## InAuPt₂Mg₂La₃ in #38
DFT-r2SCAN results
electronic density of states at the Fermi level N(E_F): 0.71 per eV per atom

## GaRhRuMn in #216
DFT-r2SCAN results
electronic density of states at the Fermi level N(E_F): 0.49 per eV per atom

## La3Mg7Ag2 in R-3m
DFT-r2SCAN results
electronic density of states at the Fermi level N(E_F): 0.80 per eV per atom

## Ir₂Rh₅Co₂ in #12
DFT-r2SCAN results
electronic density of states at the Fermi level N(E_F): 1.07 per eV per atom

## InPd₃Sb₈ in #148
r²SCAN+rVV10 results
electronic density of states at the Fermi level N(E_F): 0.47 per eV per atom

## erbium rhodium boride in #137
DFT-r2SCAN results
electronic density of states at the Fermi level N(E_F): 0.46 per eV per atom

## Ba2MgZn3In4 in P-4m2
DFT-r2SCAN results
electronic density of states at the Fermi level N(E_F): 0.41 per eV per atom

## LiTb5Sn3 in P63/mcm
DFT-r2SCAN results
electronic density of states at the Fermi level N(E_F): 0.57 per eV per atom

## AuPtSe₄ in #12
r²SCAN+rVV10 results
electronic density of states at the Fermi level N(E_F): 0.32 per eV per atom

## Pd₄Sr₃Ge₂ in #12
DFT-r2SCAN results
electronic density of states at the Fermi level N(E_F): 0.49 per eV per atom

## SrAg4Zn2 in I4/mmm
DFT-r2SCAN results
electronic density of states at the Fermi level N(E_F): 0.34 per eV per atom

## GaZn₃Ti₂ in #25
DFT-r2SCAN results
electronic density of states at the Fermi level N(E_F): 0.54 per eV per atom

## Ga₉Cu₂Sr₃ in #71
DFT-r2SCAN results
electronic density of states at the Fermi level N(E_F): 0.27 per eV per atom

## La₂SiC in #1
DFT-r2SCAN results
electronic density of states at the Fermi level N(E_F): 0.51 per eV per atom

## NiScSi₃ in #65
DFT-r2SCAN results
electronic density of states at the Fermi level N(E_F): 0.24 per eV per atom

## TiMg in #59
DFT-r2SCAN results
electronic density of states at the Fermi level N(E_F): 0.49 per eV per atom

## Al₃Be₈Tc in #156
DFT-r2SCAN results
electronic density of states at the Fermi level N(E_F): 0.21 per eV per atom

## La₃As₂ in #166
r²SCAN+rVV10 results
electronic density of states at the Fermi level N(E_F): 0.33 per eV per atom

## InYbEuS₄ in #62
r²SCAN+rVV10 results
electronic density of states at the Fermi level N(E_F): 1.19 per eV per atom

## V₆C₃N in #146
DFT-r2SCAN results
electronic density of states at the Fermi level N(E_F): 0.70 per eV per atom

## InMg₃Sr in #11
DFT-r2SCAN results
electronic density of states at the Fermi level N(E_F): 0.46 per eV per atom

## Zn₆Hf₅Mg in #71
DFT-r2SCAN results
electronic density of states at the Fermi level N(E_F): 0.52 per eV per atom

## Ga₃ZnPd₄Ba₂ in #115
DFT-r2SCAN results
electronic density of states at the Fermi level N(E_F): 0.50 per eV per atom

## Ga₂PdTb in #63
DFT-r2SCAN results
electronic density of states at the Fermi level N(E_F): 0.40 per eV per atom

## Au9InSn2 in P-1
DFT-r2SCAN results
electronic density of states at the Fermi level N(E_F): 0.29 per eV per atom

## Ga₃Ni₁₂Hf in #123
DFT-r2SCAN results
electronic density of states at the Fermi level N(E_F): 0.56 per eV per atom

## NdCdTl in P63/mmc
DFT-r2SCAN results
electronic density of states at the Fermi level N(E_F): 0.50 per eV per atom

## ScAgAu3 in Cm
DFT-r2SCAN results
electronic density of states at the Fermi level N(E_F): 0.29 per eV per atom

## Pt₃Ca₅ in #140
DFT-r2SCAN results
electronic density of states at the Fermi level N(E_F): 0.30 per eV per atom

## Rh₂NiZr₃ in #65
DFT-r2SCAN results
electronic density of states at the Fermi level N(E_F): 0.97 per eV per atom

## Rh₆Ca₂SrP₆ in #71
DFT-r2SCAN results
electronic density of states at the Fermi level N(E_F): 0.56 per eV per atom

## La₄CS₃ in #13
DFT-r2SCAN results
electronic density of states at the Fermi level N(E_F): 0.39 per eV per atom